Calculated properties

At the r2SCAN-D4/SMD//B3LYP-D4 with no outer waters and a literature proton hydration energy level, the aqueous half-reaction [Cu(C6H5N3)(H2O)5]²⁺ + e⁻ ⇌ [Cu(C6H5N3)(H2O)2]⁺ + 3 H2O (ligand, in any protonation state: benzotriazole) (remark: the same calculation in ωB97M-V/SMD missed its lab check; the method's mean absolute error on like measurements is 0.26 V; a structure keeps a stray imaginary mode) shows an E° vs SHE of 0.55 V.
According to r2SCAN-D4/SMD//B3LYP-D4 with 12 explicit outer waters, the aqueous half-reaction [MoCl3(OH)(H2O)2] + e⁻ ⇌ [MoCl3(OH)(H2O)2]⁻ (remark: the method's mean absolute error on like measurements is 0.30 V) has an E° vs SHE of -0.02 V.
According to PBE0-D3(BJ)/SMD//B3LYP-D4 with 12 explicit outer waters, the aqueous half-reaction [Pt(OH)4(H2O)2] + 2 e⁻ ⇌ [Pt(OH)4]²⁻ + 2 H2O (remark: the method's mean absolute error on like measurements is 0.19 V) has an E° vs SHE of 0.45 V.
According to PBE0-D3(BJ)/SMD//B3LYP-D4 with 12 explicit outer waters, the aqueous half-reaction [Cu(OH)2(H2O)3] + H⁺ + e⁻ ⇌ [Cu(OH)(H2O)] + 3 H2O (remark: the method's mean absolute error on like measurements is 0.19 V) has an E° vs SHE of 0.66 V.
According to LC-ωPBE-D3(BJ)/SMD//B3LYP-D4 with no outer waters and a literature proton hydration energy, the aqueous half-reaction [VF4(H2O)2]⁻ + e⁻ ⇌ [VF4(H2O)2]²⁻ (remark: the same calculation in ωB97M-V/SMD missed its lab check; the method's mean absolute error on like measurements is 0.44 V) has an E° vs SHE of -1.87 V.
According to r2SCAN-D4/SMD//B3LYP-D4 with 12 explicit outer waters, the aqueous half-reaction [RuO2(OH)(H2O)2]⁺ + H2O + 2 H⁺ + 2 e⁻ ⇌ [Ru(OH)3(H2O)3]⁺ (remark: the method's mean absolute error on like measurements is 0.30 V; a closed shell was kept, though an open one is lower) has an E° vs SHE of 0.96 V.
According to r2SCAN-D4/SMD//B3LYP-D4 with 12 explicit outer waters, the aqueous half-reaction [VOF4(H2O)]⁻ + e⁻ ⇌ [VOF4(H2O)]²⁻ (remark: the method's mean absolute error on like measurements is 0.30 V) has an E° vs SHE of 0.48 V.
According to LC-ωPBE-D3(BJ)/SMD//B3LYP-D4 with no outer waters and a literature proton hydration energy, the half-reaction [Pt(OH)3(H2O)3]⁺(aq) + 2 e⁻ → [Pt(OH)3(H2O)]⁻(aq) + 2 H2O (remark: the same calculation in ωB97M-V/SMD missed its lab check; the method's mean absolute error on like measurements is 0.44 V) has an E° vs SHE of 0.64 V.
According to r2SCAN-D4/SMD//B3LYP-D4 with no outer waters and a literature proton hydration energy, the aqueous half-reaction [Co(NO3)(H2O)5]²⁺ + e⁻ ⇌ [Co(NO3)(H2O)5]⁺ (ligand, in any protonation state: nitrate) (remark: the same calculation in ωB97M-V/SMD missed its lab check; the method's mean absolute error on like measurements is 0.26 V) has an E° vs SHE of 1.75 V.
At the ωB97M-V/SMD//B3LYP-D4 with 12 explicit outer waters level, the aqueous half-reaction [Au(C2O4)(OH)(H2O)] + 2 e⁻ ⇌ [Au(C2O4)(OH)]²⁻ + H2O (ligand, in any protonation state: oxalate) (remark: the method's mean absolute error on like measurements is 0.19 V) shows an E° vs SHE of 0.89 V.
According to ωB97M-V/SMD//B3LYP-D4 with 12 explicit outer waters plus a DLPNO-CCSD(T) correction found without them, the aqueous half-reaction [AsO3(OH)]²⁻ + 2 H⁺ + 2 e⁻ ⇌ [AsO2(OH)]²⁻ + H2O (remark: the method's mean absolute error on like measurements is 0.09 V) has an E° vs SHE of 0.16 V.
At the LC-ωPBE-D3(BJ)/SMD//B3LYP-D4 with no outer waters and a literature proton hydration energy level, the aqueous half-reaction [Ru(NH3)2(H2O)4]³⁺ + e⁻ ⇌ [Ru(NH3)2(H2O)4]²⁺ (remark: the same calculation in ωB97M-V/SMD missed its lab check; the method's mean absolute error on like measurements is 0.44 V) shows an E° vs SHE of 0.50 V.